Simulation summary

The reaction Mg(C5H5)2(g) + H* → MgC5H5* + C5H6(g) (exchange with a surface group; the molecule's C atom bonds to the surface group's H atom, and the rest of the molecule stays on the surface) at a surface P atom on H-covered, 2×2-reconstructed GaP(001) surface (every dimer bearing a single H, lateral cell area of 1.18 nm²) was studied in RPBE//r²SCAN+rVV10 (remark: not checked against measurements), where its adsorption energy before reaction (negative if bound) equals 0.75 eV, its reaction energy (from the separated reactants to the separated products) equals 0.30 eV, its reaction energy (from the separated reactants to the adsorbed products, before desorption) equals 0.71 eV and its desorption energy of the gaseous product equals -0.40 eV.

a near-interface H_i at the GaN(0001)/Al2O3 interface (site in GaN, distance to interface 1 = 2.5 Å, GaN(0001) of Ga polarity next to Al2O3, q = +1: bound to 1 N, q = -1: bound to 2 Ga) was studied in r2SCAN meta-GGA (remark: one site in one model; one charge is only metastable; its depth differs with its charge; the same calculation in HSE06 missed its lab check), where its transition level above valence band of GaN (+1/0) equals 3.62 eV and its transition level above valence band of GaN (+1/-1) equals 2.43 eV.

Within rev-vdW-DF2//r²SCAN+rVV10, the reaction Ru(EtCp)2 → C14H17Ru* + H* (by C-H scission; Ru(EtCp)2 = bis(ethylcyclopentadienyl)ruthenium) on bare Ru(0001) (1.01 nm² cell) (remark: not checked against measurements) is found to have a reaction energy (from the separated reactants to the adsorbed products, with the surface annealed) of -2.42 eV.

A C–Co defect pair (C_Si–Co_i) in Si (charge 0, spin 1/2, about C2v symmetry, nucleus: Co with 9 Si at 2.34 to 2.66 Å, part of the defect and with the most spin) was studied in r²SCAN on HSE06 geometries, where its net spin on the atom (in its Voronoi cell) equals 0.996 electrons.

Within CCSD(T)//ωB97X-D3(BJ), gaseous ZrF4 (name: zirconium tetrafluoride) is found to have a vertical ionization energy of 15.37 eV.

Mo/N-terminated β-Mo2N(001) with adsorbed CH3OH was studied in r²SCAN+rVV10//rev-vdW-DF2 (remark: the same calculation in rev-vdW-DF2 missed its lab check on binding energies), where its harmonic free energy of adsorption at 10 Pa (200 °C) equals 0.10 eV, its harmonic free energy of adsorption at 10 Pa (300 °C) equals 0.34 eV and its harmonic free energy of adsorption at 10 Pa (400 °C) equals 0.57 eV.

the aqueous equilibrium [Ir(OH)2(H2O)4]²⁺ ⇌ [Ir(OH)3(H2O)3]⁺ + H⁺ was studied in r²SCAN-D4/SMD//B3LYP-D4 with 12 explicit outer waters (remark: the same calculation in ωB97M-V/SMD missed its lab check; the method's mean absolute error on like measurements is 2.6 log units), where its pKa at 25 °C equals -0.3.

NiAs-type RhBi (P63/mmc) (r2SCAN structure) was studied in GGA-PBEsol (remark: the lattice has imaginary phonons at 295 K in one or more functionals), where its mean Fermi velocity equals 7.21 ×10⁵ m/s.

Within PBEsol + harmonic transition-state theory on rescaled r²SCAN geometries and vibrations, P migration by the interstitial mechanism in NiSi (Pnma) (at rest P takes a site of Ni and pushes that atom out, in the fastest direction, along [010], under 1 bar each of PH3 and H2, as if the solution stayed dilute and no compound formed) (remark: not checked against measurements; one saddle of the network is mostly a move of host atoms, with an assumed prefactor; reaching this path from the most stable site may cost more) is found to have a log10 of the permeability in atoms/(m s) (100 °C) of -29.8, a log10 of the permeability in atoms/(m s) (400 °C) of -6.5 and a log10 of the permeability in atoms/(m s) (800 °C) of 4.4.

Substitutional Hg on the Si site (HgSi) in beta-Si3N4 (P63/m) (total magnetic moment 2 μB for q = 0 and 1 μB for q = -1) was studied in DD-r²SCAN (remark: such barriers missed their lab check, and real ones can be far lower), where its Marcus capture barrier (hole capture at charge -1) equals 0.19 eV.

GaSe monolayer, free-standing, with one top-side Se point vacancy and one Ag atom (adatom arriving from the upper side, at its relaxed position, 63-atom periodic layer) was studied in r²SCAN+rVV10, where its highest filled level relative to the vacuum (on the atom's side) equals -4.39 eV and its lowest empty level relative to the vacuum (on the atom's side) equals -3.86 eV.

Within r²SCAN+rVV10//rev-vdW-DF2, the elementary step PFO* + * → PF* + O* on Rh(211) (remark: not checked against measurements; the slab's lower magnetic state isn't used) is found to have a reaction energy (each species adsorbed separately) of -0.46 eV.

A P–F defect pair (P_N–F_i) in GaN (charge 0, spin 1/2, about Cs symmetry, nucleus: P with 1 F at 2.07 Å and 4 Ga at 2.25 to 2.35 Å, part of the defect and with the most spin) was studied in HSE06 hybrid DFT (remark: this charge is never the stable one; the isotropic part lacks core polarization), where its principal ³¹P hyperfine value (smallest in size) equals 7.32 MHz, its principal ³¹P hyperfine value (middle in size) equals 15.8 MHz and its principal ³¹P hyperfine value (largest in size) equals 523 MHz.

A C atom (in C5HF6O2; bonded to O and 2 C; one of 2 alike) of reacted hexafluoroacetylacetone (enol) (split into C5HF6O2 (on Ga) and H (on O)) on amorphous InGaZnO4 with 6.9 OH per nm² (coverage 0.86 per nm²) was studied in PBEsol ΔSCF on r²SCAN+rVV10 geometries (remark: its lab check passed, but had no case like this; one small patch, and a learned potential made the glass; the surface is metastable, as it has a lower form; other products may be lower; less sure, as electrons probably drifted into a level that the hole pulls down), where its core-level C 1s binding energy (from the vacuum level of the adsorbate-free surface, calibrated to one measured line) equals 292.37 eV.

the gas-phase dissociative electron attachment e⁻ + Sn(OEt) → Sn⁻ + OEt was studied in B2GP-PLYP-D3(BJ)//ωB97X-D3(BJ) (remark: not checked against measurements; a structure keeps a stray imaginary mode), where its thermochemical threshold energy at 0 K equals 2.09 eV.

Within transition-state theory on optB88-vdW//r²SCAN+rVV10, the reaction [CH3S]* + MoCl5 → Cl* + [CH3S]MoCl4 at a full inhibitor layer of methanethiol (bound by MeSH → CH3S* + ½ H2; 7.8 per nm²) on bare Mo(110) (1.54 nm² cell, gas at 10 Pa) (remark: not checked against measurements; each molecule is taken to wait as the bound ion; from a constrained structure, not a true saddle; with estimated vibrations) is found to have a log10 of the reaction probability per collision (400 °C) of -4.8.

The band of the Mo-O stretch of O bonded to Mo and Si (mixed with the Si-O stretch of O bonded to Mo and Si; one mode per cell) at the reacting site after the step O-MoCl4* + H2O → O-MoCl3(OH)* + HCl (earlier: MoCl5 binds at O-H and loses Cl as HCl) on OH-terminated α-cristobalite SiO2(101) with 4.9 single Si-OH groups per nm² (1.6 nm² supercell) was studied in rev-vdW-DF2 (remark: such values missed their lab check in r2SCAN+rVV10; the product may have lower forms), where its harmonic wavenumber equals 946 cm-1.

Within r²SCAN+rVV10, a (001)-oriented TiO2/HfO2 superlattice in the rutile structure (3/3 cation-layer stacking, stress-free, Pm symmetry) (remark: not checked against measurements; functionals give different space groups) is found to have a share of O in the valence band edge of 0.98, a share of Ti in the conduction band edge of 0.88, a share of Hf in the conduction band edge of 0.06 and a share of O in the conduction band edge of 0.06.

Within B2GP-PLYP-D3(BJ)//ωB97X-D3(BJ), the gas-phase dissociative ionization e⁻ + SiEtF2 → SiF2 + C2H5⁺ + 2 e⁻ (remark: not checked against measurements) is found to have a thermochemical threshold energy at 0 K of 9.72 eV.

A C–Cu defect pair (C_O–Cu_i) in α-Al2O3 (charge -1, C1 symmetry, local vibrational mode: the highest of 2) was studied in PBEsol at r²SCAN's lattice (remark: its lab check passed, but had no case like this), where its harmonic wavenumber equals 1019 cm-1.

Interstitial N (N_i) in monoclinic Ga2O3 (charge 0, spin 1/2, about C1 symmetry, nucleus: O with 3 Ga at 1.83 to 1.97 Å, 3.63 Å from the atom with the most spin) was studied in HSE06 hybrid DFT, where its isotropic ¹⁷O hyperfine coupling a equals -8.43 MHz, its axial ¹⁷O hyperfine coupling b (A∥ = a + 2b) equals -2.02 MHz, its quadrupole coupling eQVzz/h of ¹⁷O equals 4.87 MHz, its field-gradient asymmetry η equals 0.85, its net spin on the atom (in its Voronoi cell) equals 0.011 electrons and its net s spin on the atom (in its PAW sphere) equals 0.001 electrons.

Within PBE0-D3(BJ)//ωB97X-D3(BJ), the gas-phase conversion of SiH3N(CH3)2 to SiH3Cl via protonolysis by HCl with release of HN(CH3)2 is found to have a reaction enthalpy at 298 K of -42.1 kJ/mol.

An O atom (bonded to 2 In and 1 Ga at 1.87 to 2.21 Å) in amorphous In-Ga-Zn oxide (In:Ga:Zn = 2:3:1) (defect-free, quenched sample 2) was studied in LAK on r²SCAN geometries (remark: such values missed their lab check; a learned potential made the glass), where its quadrupole coupling C_Q of ¹⁷O equals 3.70 MHz.

Within r²SCAN+rVV10, pyridine adsorbed on diamond(100)-(2×1), with one H on each dimer atom (undissociated, 0.99 molecules/nm²) is found to have a deformation energy of the surface of 0.00 eV, a deformation energy of the adsorbate of 0.00 eV, an interaction energy of the deformed adsorbate and surface of -0.40 eV and a nonlocal dispersion term of the adsorption energy of -0.30 eV.

Within r2SCAN meta-GGA, Si3Ge (P-4m2) with P on 6.25% of the Ge sites (7.5×10²⁰ cm⁻³) (ordered alloy, periodic array of neutral dopants, at the undoped r2SCAN lattice) (remark: not checked against measurements) is found to have a change from spin-orbit coupling in the Fermi level's depth in the band (undoped host with as many electrons in rigid bands) of 0.000 eV.

Within HISS, a Ge dangling bond (backed by three O) with added F near the interface of nitrided GeO2 on Ge(001) (5.1 Å from interface 1 on the amorphous GeO2 side) (remark: one site in one model; the site was built around H, so may be tight; a lower structure may be missing; not checked against measurements) is found to have a binding energy (positive if bound) relative to a free F atom (charge 0 before and after) of 5.46 eV, a binding energy (positive if bound) relative to a free F atom (Fermi level at mid-gap of Ge) of 5.46 eV and a binding energy (positive if bound) relative to a free F atom (Fermi level at the CBM of Ge) of 5.23 eV.

The reaction O-H* + HfCl4 → O-HfCl3* + HCl at a full inhibitor layer of aniline (bound by aniline + OH* → C6H6N* + H2O; 2.7 per nm²), less one molecule per cell, on amorphous MoO3 with 4.1 OH per nm² (a model of molybdenum's native oxide) (1.46 nm² cell) was studied in HSE06-D3(BJ)//r²SCAN+rVV10 (remark: not checked against measurements; a structure isn't fully relaxed; one patch of a glass that a learned potential made), where its reaction energy (from the separated reactants to the separated products) equals -0.55 eV.

H2O(a) → OH(a) + H(a) on CoSi2(110)-Co/Si was studied in harmonic transition-state theory on optB88-vdW//rev-vdW-DF2 (remark: the same calculation in rev-vdW-DF2 missed its lab check on barriers), where its log10 of the forward rate constant in s⁻¹ (200 °C) equals 6.8, its log10 of the forward rate constant in s⁻¹ (300 °C) equals 7.7, its log10 of the forward rate constant in s⁻¹ (400 °C) equals 8.3, its log10 of the backward rate constant in s⁻¹ (300 °C, per site at unit coverages) equals 1.3 and its log10 of the reaction probability per collision from the gas (300 °C) equals -3.0.

Within ωB97M-V//ωB97X-D3(BJ), the gas-phase dissociation NbOCl2⁺ → NbCl2 + O⁺ (remark: not checked against measurements) is found to have a dissociation energy at 0 K of 12.27 eV.

interstitial H in amorphous In-Ga-Zn-O with an In:Ga:Zn atomic ratio of 3:2:1 (174-atom cell, configuration 2, Fermi energy at the conduction band edge, ½H2 reference) was studied in r2SCAN meta-GGA (remark: a learned potential made the glass; not checked against measurements; includes a lasting rearrangement of the glass), where its formation energy at the most stable site (charge -1, as a hydroxyl beside two trapped electrons) equals -0.21 eV.

electron ionization of gaseous ZrCl(NH2) with neutral loss of ZrCl to leave NH2⁺ and 2 free electrons was studied in CCSD(T)//ωB97X-D3(BJ) (remark: not checked against measurements; a ground state's spin is unsure), where its thermochemical threshold energy at 0 K equals 15.71 eV.

Within B3LYP-D4/C-PCM, the second intermediate in the aqueous cleavage of the Ge-O bond of GeF3-OSiH3 (a cluster model of SiGe's oxide) by HF (3 further explicit waters, etchant at 1 mol/L, associative path; at this point: adduct) is found to have a Ge-O distance (bond to the leaving group) of 1.879 Å.